Simulation summary

KHBr2 in I4/mcm, +1.5% shear strain between [001] and [100] by hybrid DFT (HSE06) → electron effective mass m* 0.35 m_e
HfO6SiZn2 in R3 by DFT (r2SCAN) → electron effective mass m* 0.38 m_e
6H-Ba4O9Ta2 in P63/m, at a pressure of 4 GPa by DFT (PBEsol) → electron effective mass m* 1.00 m_e
As2BaHfO8 in P-3m1 by DFT-LDA → electron effective mass m* 0.48 m_e
C2SiZr in P3m1, (0001) in-plane biaxial strain of +1.5% by revTPSS → electron effective mass m* 0.35 m_e
LuTaO4 in I41/amd by DFT (r2SCAN) → electron effective mass m* 0.57 m_e
K3NaS2Se2Zr in Cmm2 by DFT (PBEsol) → electron effective mass m* 0.77 m_e
Ca5MgSTe5 in Cm, (100) in-plane biaxial strain of -1.5% by DFT (PBEsol) (remark: doubtful) → electron effective mass m* 0.36 m_e
BeMnS2 in I-42d by mBEEF → electron effective mass m* 3.47 m_e
B2F2O3Sn in P31m by DFT (r2SCAN) → electron effective mass m* 1.11 m_e
Al5Sb3Se3 in Pmm2, +2.4% uniaxial strain along [010], other dimensions held by DFT (PBEsol) → electron effective mass m* 0.18 m_e
tin(II) oxide in Cmce by DFT-LDA → electron effective mass m* 0.29 m_e
CTe2 in Pbcn, +2.4% biaxial strain in the (001) plane, other dimensions held by rVV10 (remark: doubtful) → electron effective mass m* 0.70 m_e
AgO3Se in P21/m by DFT-LDA (remark: doubtful) → electron effective mass m* 2.01 m_e
C6H6N2O2Te in P-1, at a pressure of 1.5 GPa by rVV10 → electron effective mass m* 2.31 m_e
Cd2PbSe4Zn in P1 by SCAN → electron effective mass m* 0.37 m_e
Ag2O4PbSi in I-4 by DFT (PBEsol) → electron effective mass m* 0.79 m_e
ordered Mg0.2Cd0.4Hg0.4Te in Imm2 by DFT (PBEsol) (remark: doubtful: the gap is so narrow that the bands may be inverted) → electron effective mass m* 0.03 m_e
C10H5ClO3 in P-1, at a pressure of 2 GPa by r2SCAN+D3(BJ) → electron effective mass m* 3.77 m_e
As2Ba3O8 in R-3m, lattice parameters set to Ba3Nb2O8 values by TASK → electron effective mass m* 0.51 m_e
C34H44 in P-1, at 1.5 GPa by HSE06+D3 → electron effective mass m* 3.03 m_e
sulfurous oxychloride in P21/c, at a pressure of 1 GPa by r2SCAN+D3(BJ) (remark: doubtful) → electron effective mass m* 2.52 m_e
ordered Si0.5Ge1.5N2O in P1 by DFT (r2SCAN) → electron effective mass m* 0.37 m_e
As2SSe2 in C2/m by vdW-DF-cx → electron effective mass m* 0.12 m_e